1. Ga2AlN2P (Imm2): GAM Vickers hardness predicted by an empirical model 12.31 GPa, polycrystalline longitudinal elastic wave velocity vl 7.233 km s⁻¹, transverse acoustic velocity vT in polycrystalline form 4.333 km s⁻¹, Debye temperature from elastic constants 587.1 K
2. Ge7C (P-43m): MACE-MPA-0 (machine-learned potential) Vickers hardness predicted by an empirical model 4.381 GPa, polycrystalline longitudinal elastic wave velocity vl 4.646 km s⁻¹, transverse acoustic velocity vT in polycrystalline form 2.313 km s⁻¹, Debye temperature from elastic constants 285.0 K